Computed values

Task: estimate the ωB97X-D3(BJ) result for the gas-phase protolysis NbCp(CO)4 + N2H4 → Nb(NH2NH)(CO)4 + CpH.
Answer: first reactant's reacting Nb–C bond length 2.38 Å, Nb-C Mayer BO (reacting bond, reactant 1) 1.92, q(Nb) (Hirshfeld, reactant 1) 0.33 e, H–N bond length (reacting bond, second reactant) 1.02 Å and Mayer bond order of the second reactant's reacting hydrogen–nitrogen bond 0.99